When the (001) facet of orthorhombic-I HfO2 (15.1 Å film) is calculated with hybrid DFT (HSE06), the computed bandgap energy is 4.85 eV. Measurements on bulk HfO2 (phase not stated) find a band gap of 5.65 eV (indirect).

We ran DFT-PBE on a neutral aluminum antisite on the copper site in CuAl3 [P4/mmm, no. 123] (32-atom cell) (remark: doubtful) and found that its N(E) within ~0.4 eV of E_F is 0.346 states/eV per atom.